According to RPBE//r²SCAN+rVV10, the reaction Zr(NH2)* + F* + NH3(g) → Zr(NH2)2* + HF(g) at the added Zr atom (originally bonded to 6 F) on β-ZrF$_{4}$(100) with one added ZrF$_{4}$ unit (surface area of 1.54 nm² per cell) (remark: not checked against measurements; a state may be metastable) has a reaction energy of the ligand's uptake of 0.93 eV.
According to RPBE ΔSCF on r²SCAN+rVV10 geometries, an N atom (bonded to 2 C and Sn, and to Ta of the surface; one of 2 alike) of intact adsorbed Sn(NMe2)4 on clean c-TaN(100) with a distorted structure (areal coverage of 0.65 per square nanometer) (remark: not checked against measurements; the thin slab distorts; the surface is metastable, as it has a lower form; the slab is probably too thin, so it may be 0.4 eV off; at best metastable, as a reacted form is lower) has a core-level N 1s binding-energy shift (relative to N bonded to 2 C and Sn in gaseous Sn(NMe2)4, after adding the adsorbate-free surface's work function) of -0.67 eV.
According to transition-state theory with Eckart tunneling on ωB97M-V//ωB97X-D3(BJ), the silylation reaction SiH$_{2}$Cl$_{2}$ + Ir(acac)(cod) → Hacac + Ir(SiHCl$_{2}$)(cod) in the gas phase (Hacac: acetylacetone (enol), acac: acetylacetonate, cod: 1,5-cyclooctadiene) (remark: not checked against measurements) has a log10 of the reaction probability per collision (100 °C, high-pressure limit) of -12.9, a log10 of the reaction probability per collision (200 °C, high-pressure limit) of -10.4, a log10 of the reaction probability per collision (300 °C, high-pressure limit) of -9.5 and a log10 of the reaction probability per collision (400 °C, high-pressure limit) of -8.9.
According to PBEsol on r²SCAN geometries, an O vacancy (4.4 Å into the monoclinic HfO2(010) from the electrode's outer plane; nearest its centre are O at 2.0 Å, Hf at 2.3 Å and Hf at 2.4 Å) in a stack of monoclinic-phase HfO$_{2}$(010) between two W(110) electrodes (remark: atoms' shifts narrowly missed their lab check; one small model of the interface; a lower structure may be missing) has an initial-state O 1s binding-energy shift caused by the defect (one atom 3.4 Å from the defect's centre) of -0.10 eV, an initial-state Hf 4f binding-energy shift caused by the defect (one atom 3.5 Å from the defect's centre) of 0.07 eV, an initial-state O 1s binding-energy shift caused by the defect (one atom 3.5 Å from the defect's centre) of 0.10 eV and an initial-state Hf 4f binding-energy shift caused by the defect (one atom 3.6 Å from the defect's centre) of -0.02 eV.
According to G0W0@ωB97X-D3(BJ)//ωB97X-D3(BJ), gaseous S2Cl2 (name: disulfur dichloride) (remark: not checked against measurements) has a binding energy of occupied level 7 (counted from the highest, with levels of like energy grouped) of 20.2 eV, a binding energy of occupied level 8 (counted from the highest, with levels of like energy grouped) of 24.1 eV, a binding energy of occupied level 9 (counted from the highest, with levels of like energy grouped) of 26.5 eV and a binding energy of occupied level 10 (counted from the highest, with levels of like energy grouped) of 27.6 eV.
According to rev-vdW-DF2, RuCl2(CO)3 adsorbed on Ru(0001) precovered with 15.7 Zn per nm² (1.02 nm² cell) (remark: it may split as it lands) has a net Bader charge on the adsorbate of -0.76 e, a work function change on adsorption of 0.14 eV and a highest harmonic wavenumber of the adsorbate of 2053 cm-1.
According to HISS, Te on the O site in bixbyite indium sesquioxide [Ia$\bar{3}$] (total magnetic moment 1 μB for q = +5 and 0 μB for q = +4) (remark: one charge is never the lowest (negative U); it has rearranged away from the named sites; an unsure charge correction) has a mass-weighted displacement ΔQ between the charge states (+5/+4) of 3.26 amu^½ Å and a largest displacement of an atom between the charge states (+5/+4) of 0.22 Å.
According to HISS, interstitial oxygen near the interface between amorphous HfO$_{2}$ and the underlying amorphous In$_{2}$O$_{3}$ (1.7 Å into the amorphous HfO2 from interface 2, bonded to 2 In + 1 O at charge +2, bonded to 2 Hf + 1 In at charge -2) (remark: one site in one model; the defect moves or rebonds away from this site; not converged with the cell's size; its depth differs with its charge; the same calculation in HSE06 missed its lab check) has an effective correlation energy U (charge 0) of 0.29 eV.
At the TASK on r²SCAN geometries level, ZnTe (F-43m) with 6.25% of the Te atoms replaced by As (1.1×10²¹ cm⁻³) (neutral dopants in a periodic supercell, lattice constants fixed at the undoped r2SCAN+rVV10 values, without SOC) (remark: not checked against measurements) shows a band velocity relative to the undoped band's (corrected for the array's band folding, at the Fermi surface) of 0.99, a spectral weight kept by the unfolded band (at the Fermi surface) of 86 %, a share of the band on As (at the Fermi surface) of 9.4 % and a share of the band on the replaced atom before doping (at the Fermi surface) of 5.1 %.
At the level of a mean-field microkinetic model on optB88-vdW//rev-vdW-DF2 (worse than guessing on published processes), the thermal ALD cycle MoF$_{6}$ / purge / N$_{2}$H$_{4}$ / purge for Mo on Mo(111) (doses: 10 Pa for 2 s then 100 Pa for 10 s, with 5 s purges) (remark: this model missed its lab check; saturation is unsure, as dense layers rebuild the surface; etching; that may be false, as this functional puts deposition too far uphill) shows a net Mo growth per cycle (300 °C) of -3.9 atoms/nm² and a net Mo growth per cycle (400 °C) of -4.5 atoms/nm².
According to r2SCAN, an O atom (bonded to 2 In and 1 Ga; 1.84 Å from the defect) at interstitial H (charge +1; as a hydroxyl; nearest metals Zn at 2.3 Å, In at 2.6 Å, In at 2.6 Å, In at 2.6 Å and In at 3.0 Å) in amorphous phase of In-Ga-Zn-O with 3:1:1 cation stoichiometry (remark: such values missed their lab check; a learned potential made the glass; the structure isn't a minimum in HSE06; includes a lasting rearrangement of the glass) has a quadrupole coupling C_Q of ¹⁷O of 3.66 MHz and a field-gradient asymmetry η of 0.21.
According to HSE06 on r²SCAN geometries, an O atom (bonded to 3 Ga at 1.88 to 1.96 Å) in amorphous Ga-Zn-O with Ga:Zn = 5:1 (defect-free, melt-quenched sample 5) (remark: such values missed their lab check; a learned potential made the glass) has a quadrupole coupling C_Q of ¹⁷O of 6.09 MHz.
At the r²SCAN+rVV10//rev-vdW-DF2 level, the dissociation of adsorbed CH$_{3}$C(O)O into adsorbed CH$_{3}$CO and O on Pt(111) (remark: the same calculation in rev-vdW-DF2 missed its lab check) shows an activation barrier from the adsorbed reactant of 1.48 eV.
According to DD-PBE0 on HSE06 geometries, a substitutional O atom complexed with a substitutional Mg atom in carbon (C) [Fd$\bar{3}$m] (charge -1, spin 1/2, about Cs symmetry, nucleus: Mg with 1 O at 1.75 Å and 10 C at 1.84 to 2.56 Å, part of the defect, 2.55 Å from the atom with the most spin) (remark: the isotropic part lacks core polarization) has an isotropic ²⁵Mg hyperfine coupling a of 1.36 MHz and an axial ²⁵Mg hyperfine coupling b (A∥ = a + 2b) of -0.38 MHz.
At the RPBE on rescaled r²SCAN geometries level, tantalum monocarbide (TaC) [Fm$\bar{3}$m] (remark: not checked against measurements) shows a bulk ballistic conductance per area at 300 K (along [001]) of 0.929 ×10¹⁵ S/m².
According to rev-vdW-DF2, SiH2I adsorbed on Si-terminated PtSi(011) (axes b < a < c) precovered with 17.7 Pt per nm² (1.58 nm² cell) (remark: the surface itself rearranges; an adsorbed state may be short-lived) has a net Bader charge on the adsorbate of 0.98 e, a work function change on adsorption of -0.41 eV and a highest harmonic wavenumber of the adsorbate of 2141 cm-1.
According to r²SCAN+rVV10, the band of the free S-H stretch of hydrogen-bonded SH2 bonded to Zn (one mode per cell) at the reacting site after the step S-H* + HfCl4 → S-HfCl3* + HCl on zinc-blende ZnS(110), with one H2S for each top Zn, a third of them split into SH and H (1.2 nm² cell) (remark: not checked against measurements; the product may have lower forms) has an infrared intensity (per cell, field normal to the surface) of 0.4 km/mol.
At the r2SCAN level, an O atom (bonded to 3 In and 1 Ga; 3.12 Å from the defect) at interstitial H (charge +1; as a hydroxyl; nearest metals In at 2.6 Å, Zn at 2.7 Å, In at 2.8 Å, In at 2.8 Å and Ga at 2.9 Å) in amorphous phase of In-Ga-Zn-O with 5:1:6 cation stoichiometry (remark: such values missed their lab check; a learned potential made the glass) shows a quadrupole coupling C_Q of ¹⁷O of -1.79 MHz and a field-gradient asymmetry η of 0.85.
At the RPBE-D3(0) on r²SCAN+rVV10 geometries level, one NH3 molecule on free-standing monolayer 1H-MoS2 with a vacancy of one Mo and all its six S neighbours (remark: r2SCAN+rVV10 missed its lab check on the few such cases measured; the empty opening is metastable; the gas bonds to the opening on its way, and may stay there; the molecule can also react with the sheet; partly strain, at r2SCAN+rVV10's lattice constant; only a gas that has settled in a well meets a barrier) shows an energy relative to the free gas (at the transition state for passing through) of -0.87 eV.
At the optB88-vdW//rev-vdW-DF2 level, the reaction RhCl(CO)2* → Rh(CO)2* + Cl* on Si-terminated MnP-type RhSi(011) (axes b < a < c) precovered with 20.2 Rh per nm² (1.58 nm² cell) (remark: the same calculation in rev-vdW-DF2 missed its lab check on clean surfaces' barriers; the surface itself rearranges; the clean surface's value is doubtful) shows an energy of the transition state less that on the clean surface, both relative to the gas of -1.39 eV.
At the r²SCAN ΔSCF on r²SCAN+rVV10 geometries level, a surface Hf atom (bonded to 6 O and H; 1.4 Å below the adsorbate-free surface's top heavy atom) beside intact adsorbed SiHMe3 on bare monoclinic HfO2(-111) (coverage 0.76 per nm²) (remark: its lab check passed, but had no case like this; its calibration, in a metal, may not carry over; less sure for a transition metal in a compound) shows a core-level Hf 4f7/2 binding energy (from the vacuum level of the adsorbate-free surface, calibrated to one measured line) of 21.62 eV.
At the r²SCAN+rVV10 level, rutile TiO2 with 4 Zn for Ti and 8 Ta for Ti in 12 formula units (lowest arrangement found, stress-free, space group P42/mnm) (remark: not checked against measurements) shows a share of O in the valence band edge of 1, a share of Ta in the conduction band edge of 0.72, a share of Zn in the conduction band edge of 0.17 and a share of O in the conduction band edge of 0.11.
According to LAK ΔSCF on r²SCAN geometries, a Ga atom (with a share of the trapped electrons; neighbours O at 1.89, 1.89 and 1.91 Å; nearest metal Ga at 2.38 Å; 1.74 Å from the defect) at an O vacancy holding one H (charge -1; as H on metal; the missing O was bonded to 2 Ga and 1 Zn; nearest metals Ga at 1.5 Å, Ga at 1.7 Å, Zn at 2.3 Å, Ga at 3.2 Å and Ga at 3.3 Å) in amorphous phase of In-Ga-Zn-O with 1:3:2 cation stoichiometry (remark: not checked against measurements; a learned potential made the glass; metals trap two of the electrons, and in HSE06 such forms are almost never as stable as charge +1; without the cell's charged background, about 0.2 eV higher per unit of positive charge) has a core-level Ga 2p binding-energy shift (relative to its element's mean in the defect-free film) of -0.45 eV.
At the r2SCAN level, F at the Σ13 (431)[$\bar{1}$11] symmetric tilt grain boundary in fcc Cu (0.98 nm² per solute atom) (remark: only its sign was checked against measurements) shows a Rice-Wang change in the work of separation per solute atom (negative if embrittling) (solute left where the cleavage finds it) of -1.37 eV and a change in the work of separation per area (solute left where the cleavage finds it) of -0.22 J/m².